Computed values

## ditantalum silicide [P$\bar{3}$m1, No. 164], -3% equibiaxial strain in (10$\bar{1}$0), other strain components zero
MACE-MPA-0 (machine-learned potential) results
remark: without LO-TO splitting
highest zone-center phonon: 454 cm-1

## F6 K1 Li1 Pt1 [P312]
SevenNet-0 (machine-learned potential) results
remark: without LO-TO splitting
highest zone-center phonon: 564 cm-1

## Fe$_3$GaAl$_2$ [P4/mmm, No. 123]
r2SCAN meta-GGA results
remark: doubtful: it relaxed to a cell whose proportions differ from the given one's by over 8%; without LO-TO splitting
highest zone-center phonon: 370 cm-1

## TaCrC [P3m1, No. 156], +1.5% equibiaxial strain in (11$\bar{2}$0), other strain components zero
r2SCAN meta-GGA results
remark: without LO-TO splitting
highest zone-center phonon: 646 cm-1

## VRh [Pm$\bar{3}$m, No. 221]
HSE06 hybrid DFT results
remark: without LO-TO splitting
highest zone-center phonon: 187 cm-1

## LiY2AuO2Te2 [P-4m2], +1.6% uniaxial strain along [100]
r2SCAN meta-GGA results
remark: without LO-TO splitting
highest zone-center phonon: 468 cm-1

## CdPbF$_6$ [R$\bar{3}$, No. 148]
DFT (PBEsol) results
remark: without LO-TO splitting
highest zone-center phonon: 502 cm-1

## B2PSb [R3m], -1% uniaxial strain along [11-20]
DFT (PBEsol) results
remark: doubtful: differences from other cells or methods may come from unequal k-meshes, smearings or other settings; without LO-TO splitting
highest zone-center phonon: 778 cm-1

## Ba$_2$AuO$_2$Cl [R$\bar{3}$m, No. 166]
PET-MAD-S 1.6 (machine-learned potential) results
remark: without LO-TO splitting
highest zone-center phonon: 607 cm-1

## Ti$_6$ZnAs$_2$ [P$\bar{6}$2m, No. 189]
PET-OMat-S (machine-learned potential) results
remark: without LO-TO splitting
highest zone-center phonon: 314 cm-1

## Ca$_2$PtPd [Fm$\bar{3}$m, No. 225]
DFT (PBEsol) results
remark: without LO-TO splitting
highest zone-center phonon: 227 cm-1

## ZnScAlSSe$_3$ [P1, No. 1]
r2SCAN meta-GGA results
remark: without LO-TO splitting
highest zone-center phonon: 412 cm-1

## VBiO$_5$ [C2/c, No. 15], -0.75% equibiaxial strain in (001)
r2SCAN meta-GGA results
remark: without LO-TO splitting
highest zone-center phonon: 903 cm-1

## Ga$_2$AlP$_2$As [Imm2, No. 44], +2% equibiaxial strain in (010)
r2SCAN meta-GGA results
remark: without LO-TO splitting
highest zone-center phonon: 423 cm-1

## MgCd$_2$S$_2$Te [P3m1, No. 156], +4.5% equibiaxial strain in (0001), other strain components zero
r2SCAN meta-GGA results
remark: without LO-TO splitting
highest zone-center phonon: 284 cm-1

## YPSe4 [P-1]
r2SCAN+D3(BJ) results
remark: without LO-TO splitting
highest zone-center phonon: 474 cm-1

## Sr$_2$MgZn [P4/mmm, No. 123], +1.12% shear deformation between [100] and [001]
PBEsol+SOC results
remark: without LO-TO splitting
highest zone-center phonon: 167 cm-1

## ScPt2Pb [Fm-3m]
HSE06 hybrid DFT results
remark: without LO-TO splitting
highest zone-center phonon: 184 cm-1

## MgY3O [Pm-3m], on the lattice of MgSc3O
HSE06 hybrid DFT results
remark: without LO-TO splitting
highest zone-center phonon: 551 cm-1

## In2SrF4 [I4/mmm]
DFT-LDA results
remark: without LO-TO splitting
highest zone-center phonon: 355 cm-1

## B$_2$NP [Pmc2$_1$, No. 26], +1.2% equibiaxial strain in (001)
DFT (PBEsol) results
remark: without LO-TO splitting
highest zone-center phonon: 932 cm-1

## PtAg$_3$ [Pm$\bar{3}$m, No. 221], uniaxially strained by -1% along [001]
vdW-DF2 results
remark: without LO-TO splitting
highest zone-center phonon: 143 cm-1

## In$_5$GaAsPSb$_4$ [Cm, No. 8], uniaxially strained by -0.5% along [100]
DFT (PBEsol) results
remark: without LO-TO splitting
highest zone-center phonon: 292 cm-1

## TaIn2F8 [C2/m]
r2SCAN+rVV10 results
remark: without LO-TO splitting
highest zone-center phonon: 716 cm-1

## CaYS2 [P63/mmc]
PET-OMAD-S (machine-learned potential) results
remark: without LO-TO splitting
highest zone-center phonon: 300 cm-1

## Rb$_2$SBr$_4$I$_2$ [C2/m, No. 12]
DFT (PBEsol) results
remark: without LO-TO splitting
highest zone-center phonon: 293 cm-1

## Hf4BN3 [Pm-3m]
PET-OMAD-S (machine-learned potential) results
remark: without LO-TO splitting
highest zone-center phonon: 639 cm-1

## ZnBi$_2$F$_8$ [C2/m, No. 12]
SevenNet-l3i5 (machine-learned potential) results
remark: without LO-TO splitting
highest zone-center phonon: 507 cm-1

## Ru$_4$GeSi$_3$ [R3, No. 146]
DFT (PBEsol) results
remark: without LO-TO splitting
highest zone-center phonon: 435 cm-1

## WPd2 [Immm]
HSE06 hybrid DFT results
remark: without LO-TO splitting
highest zone-center phonon: 228 cm-1

## La2PdCuGe2 [P-6m2], at 6 GPa
r2SCAN meta-GGA results
remark: without LO-TO splitting
highest zone-center phonon: 249 cm-1

## BeHg$_3$S$_4$ [I$\bar{4}$2m, No. 121]
PET-OMat-S (machine-learned potential) results
remark: without LO-TO splitting
highest zone-center phonon: 475 cm-1